At the r2SCAN+rVV10 in VASP level, EtSH adsorbed on TiN(111), with a full layer of F in the places of the next N (coverage 1.08 per nm², intact) (remark: not checked against measurements; an idealized termination) shows an adsorption energy E_ads (negative = exothermic) of -0.31 eV.